Computed values

A substitutional nitrogen atom (NC) in cubic carbon [Fd-3m, no. 227] (charge state 0, C_3v symmetry) was studied in r2SCAN meta-GGA, where its mean separation of the defect's nitrogen atom from 3 neighbouring carbon atoms equals 1.473 Å and its total spin magnetic moment equals 1 Bohr magnetons.